According to r²SCAN, O vacancy in the vicinity of the a-SiO2/a-Al2O3 interface (3.0 Å into the amorphous SiO2 from interface 2, at a site bonded to 2 Si) (remark: one site in one model; a metastable level in HSE06; not converged with the cell's size; the same calculation in HSE06 missed its lab check) has a transition level above valence band of amorphous Al2O3 (+2/+1) of 1.44 eV.